Computed values

cubic Ir7V (space group Fm-3m, #225) | r²SCAN | mean Bader charge on vanadium atoms 1.39 e | mean Bader charge on iridium atoms -0.20 e
MgPd14Al (space group P4/mmm) | r²SCAN | mean Bader charge on magnesium atoms 1.62 e | mean Bader charge on palladium atoms -0.25 e | mean Bader charge on aluminum atoms 1.82 e
tetragonal Au2ScSr (space group P4/mmm, #123) | r²SCAN | mean Bader charge on strontium atoms 1.32 e | mean Bader charge on scandium atoms 1.65 e | mean Bader charge on gold atoms -1.49 e
tetragonal Ca5Ga2Si (space group I4/mcm, #140) | r²SCAN | mean Bader charge on calcium atoms 1.29 e | mean Bader charge on gallium atoms -1.83 e | mean Bader charge on silicon atoms -2.77 e
C9H21Cl2N3OPt (space group P-1) | r2SCAN+rVV10 | mean Bader charge on nitrogen atoms -1.14 e | mean Bader charge on hydrogen atoms 0.11 e | mean Bader charge on platinum atoms 0.62 e | mean Bader charge on carbon atoms 0.32 e | mean Bader charge on oxygen atoms -1.25 e | mean Bader charge on chlorine atoms -0.58 e
orthorhombic Co2Ir2Rh (space group Cmmm, #65) | r²SCAN | mean Bader charge on cobalt atoms 0.40 e | mean Bader charge on rhodium atoms 0.00 e | mean Bader charge on iridium atoms -0.40 e
CsCuO2 (space group Cmcm) | r²SCAN | mean Bader charge on cesium atoms 0.87 e | mean Bader charge on copper atoms 1.21 e | mean Bader charge on oxygen atoms -1.04 e
tetragonal Mn5MoTi4 (space group P4/mmm, #123) | r²SCAN | mean Bader charge on titanium atoms 1.15 e | mean Bader charge on molybdenum atoms 0.07 e | mean Bader charge on manganese atoms -0.93 e
orthorhombic CeCuS2SeSr (space group Cmcm, #63) | r²SCAN | mean Bader charge on strontium atoms 1.55 e | mean Bader charge on cerium atoms 1.82 e | mean Bader charge on copper atoms 0.34 e | mean Bader charge on selenium atoms -1.19 e | mean Bader charge on sulfur atoms -1.27 e
orthorhombic K2MgPb (space group Cmcm, #63) | r²SCAN | mean Bader charge on potassium atoms 0.72 e | mean Bader charge on magnesium atoms 0.98 e | mean Bader charge on lead atoms -2.42 e
ZrRhCu (space group Imm2) | r²SCAN | mean Bader charge on zirconium atoms 1.59 e | mean Bader charge on rhodium atoms -1.15 e | mean Bader charge on copper atoms -0.44 e
orthorhombic P2Pd5Sr (space group Immm, #71) | r²SCAN | mean Bader charge on strontium atoms 1.44 e | mean Bader charge on palladium atoms -0.20 e | mean Bader charge on phosphorus atoms -0.23 e
tetragonal C32H32ClN4O4Ru2 (space group I-4, #82) | r2SCAN+rVV10 | mean Bader charge on nitrogen atoms -1.28 e | mean Bader charge on hydrogen atoms 0.09 e | mean Bader charge on ruthenium atoms 1.31 e | mean Bader charge on carbon atoms 0.15 e | mean Bader charge on oxygen atoms -1.16 e | mean Bader charge on chlorine atoms -0.65 e
orthorhombic GaPd2Sr3 (space group Pnma, #62) | r²SCAN | mean Bader charge on strontium atoms 1.27 e | mean Bader charge on palladium atoms -1.67 e | mean Bader charge on gallium atoms -0.46 e
RbGaH3 (space group Imm2) | r²SCAN | mean Bader charge on rubidium atoms 0.84 e | mean Bader charge on gallium atoms 0.69 e | mean Bader charge on hydrogen atoms -0.51 e
cubic TaTc (space group Pm-3m, #221) | r²SCAN | mean Bader charge on tantalum atoms 1.06 e | mean Bader charge on technetium atoms -1.06 e
rhombohedral Cs4NpSc3Se8 (space group R-3m, #166) | r2SCAN+rVV10 | mean Bader charge on cesium atoms 0.76 e | mean Bader charge on scandium atoms 1.83 e | mean Bader charge on neptunium atoms 1.79 e | mean Bader charge on selenium atoms -1.29 e
tetragonal Mg4TiZn5 (space group P4/mmm, #123) | r²SCAN | mean Bader charge on magnesium atoms 1.53 e | mean Bader charge on titanium atoms 1.03 e | mean Bader charge on zinc atoms -1.43 e
Sc2Fe5C4 (space group Fmmm) | r²SCAN | mean Bader charge on scandium atoms 1.54 e | mean Bader charge on iron atoms 0.43 e | mean Bader charge on carbon atoms -1.31 e
CuNbS3 (space group Cmcm) | r²SCAN | mean Bader charge on copper atoms 0.61 e | mean Bader charge on niobium atoms 1.92 e | mean Bader charge on sulfur atoms -0.84 e
triclinic Ag2KS3Sb (space group P-1, #2) | r²SCAN | mean Bader charge on potassium atoms 0.84 e | mean Bader charge on silver atoms 0.36 e | mean Bader charge on antimony atoms 1.15 e | mean Bader charge on sulfur atoms -0.91 e
orthorhombic AlAs2Rb3 (space group Ibam, #72) | r2SCAN+rVV10 | mean Bader charge on rubidium atoms 0.72 e | mean Bader charge on aluminum atoms 1.90 e | mean Bader charge on arsenic atoms -2.03 e
cubic Br6Cs2MnPd (space group Fm-3m, #225) | r2SCAN+U+rVV10 | mean Bader charge on cesium atoms 0.85 e | mean Bader charge on manganese atoms 1.36 e | mean Bader charge on palladium atoms 0.66 e | mean Bader charge on bromine atoms -0.62 e
monoclinic Ca3I8K2 (space group C2/m, #12) | r2SCAN+rVV10 | mean Bader charge on potassium atoms 0.84 e | mean Bader charge on calcium atoms 1.53 e | mean Bader charge on iodine atoms -0.78 e
triclinic F2K9O32Si12Y3 (space group P-1, #2) | r²SCAN | mean Bader charge on potassium atoms 0.88 e | mean Bader charge on yttrium atoms 2.33 e | mean Bader charge on silicon atoms 3.33 e | mean Bader charge on oxygen atoms -1.66 e | mean Bader charge on fluorine atoms -0.88 e
hexagonal As2SiTi6 (space group P-62m, #189) | r²SCAN | mean Bader charge on titanium atoms 1.05 e | mean Bader charge on silicon atoms -2.40 e | mean Bader charge on arsenic atoms -1.95 e
hexagonal PtSrTe (space group P6_3/mmc, #194) | r2SCAN+rVV10 | mean Bader charge on strontium atoms 1.46 e | mean Bader charge on platinum atoms -1.02 e | mean Bader charge on tellurium atoms -0.44 e
AgCo5Se8 (space group Cm) | r²SCAN | mean Bader charge on silver atoms 0.36 e | mean Bader charge on cobalt atoms 0.58 e | mean Bader charge on selenium atoms -0.41 e
Nb3VS6 (space group P6322) | r²SCAN | mean Bader charge on niobium atoms 1.54 e | mean Bader charge on vanadium atoms 1.45 e | mean Bader charge on sulfur atoms -1.01 e
monoclinic CrGa2MoO6 (space group C2/c, #15) | r2SCAN+U | mean Bader charge on gallium atoms 1.94 e | mean Bader charge on chromium atoms 1.88 e | mean Bader charge on molybdenum atoms 2.00 e | mean Bader charge on oxygen atoms -1.30 e
tetragonal Au4CaPt2 (space group I4/mmm, #139) | r²SCAN | mean Bader charge on calcium atoms 1.50 e | mean Bader charge on platinum atoms -0.21 e | mean Bader charge on gold atoms -0.27 e
tetragonal Ga4PtRh5 (space group P4/mmm, #123) | r²SCAN | mean Bader charge on rhodium atoms -0.51 e | mean Bader charge on platinum atoms -0.26 e | mean Bader charge on gallium atoms 0.70 e